DFT results

2H-WSe₂, vacancy-Cl pair (Va_Se–Cl_Se), 2H polytype, at the measured lattice, charge +1, atom: Cl with 3 W at 2.43 Å, part of the defect by HSE06 ΔSCF on r2SCAN geometries (remark: such values missed their lab check, which had only other elements) -> Cl 2p XPS chemical shift vs. Cl on the Se site (q = +1) 0.01 eV
initially bare HfO₂(-111) (monoclinic phase) + 10.7 HF/nm² adsorbed, removal of one surface atom as H2O(g), cell area 1.31 nm² by r2SCAN+rVV10 (remark: not checked against measurements; a rebuilt layer, which a real surface needn't reach; an upper bound) -> ΔE_removal at the most favorable site found, with any ligands drawn from the surface 1.16 eV